Calculations on BaSrCuO₃ (No. 44) with DFT-LDA yield a cell volume per atom of 15.1 Å³ per atom.
With PBE+D3(BJ), we obtain for Al₂B₂N₃As (No. 160) (pressurized to 3 GPa) a lattice parameter a of 2.740 Å, a c of 36.52 Å, a ρ_calc of 4.040 g cm⁻³, a mean nearest-neighbour distance of 1.737 Å, a shortest center-to-vertex distance in the As coordination polyhedron of 2.166 Å and a longest As–X distance (X = first-shell neighbor) of 2.166 Å.
With EAM (force field), we obtain for FeCoPtNi (No. 47) (pressurized to 3 GPa) a cell volume per atom of 11.5 Å³ per atom.
Calculations on AlB5N6 (P-62m) (at 1 GPa) with PBE+D3(BJ) yield an average electron effective mass of 0.93 m_e.